Computed values

Within DFT (r2SCAN), a H-for-O substitution (H_O) in a-O₀.₆₆₆₇Hf₀.₃₃₃₃ (averaged over sites) (remark: the same calculation in HSE06 failed its lab check; a learned potential made the glass) is found to have a (+1/0) level relative to the valence band maximum of 3.99 eV, a (0/−1) level relative to the valence band maximum of 3.81 eV and a (+1/−1) level relative to the valence band maximum of 3.90 eV.

Within DFT (r2SCAN), a Mn-for-Si substitution (Mn_Si) in a-O₀.₄₅₄₅Hf₀.₁₈₁₈Si₀.₁₈₁₈N₀.₁₈₁₈ (averaged over sites) (remark: the same calculation in HSE06 failed its lab check in oxides; a learned potential made the glass) is found to have a (+1/0) level relative to the valence band maximum of 0.34 eV, a (0/−1) level relative to the valence band maximum of 0.83 eV and a (−1/−2) level relative to the valence band maximum of 1.93 eV.

Within DFT (r2SCAN), interstitial Na (Naᵢ) in a-Al₀.₄₂₈₆O₀.₄₂₈₆N₀.₁₄₂₉ (averaged over sites) (remark: the same calculation in HSE06 failed its lab check in oxides; a learned potential made the glass) is found to have a (+1/0) level relative to the valence band maximum of 3.67 eV.

Within hybrid DFT (HSE06), a Nb-for-In substitution (Nb_In) in a-O₀.₅₇₁₄In₀.₁₄₂₉Ga₀.₁₄₂₉Zn₀.₁₄₂₉ (averaged over sites) (remark: this method failed its lab check; a learned potential made the glass; only 2 of 6 sites gave a value) is found to have a (+2/0) level relative to the valence band maximum of 3.05 eV and a (+2/0) level's depth below the conduction band minimum of -0.32 eV.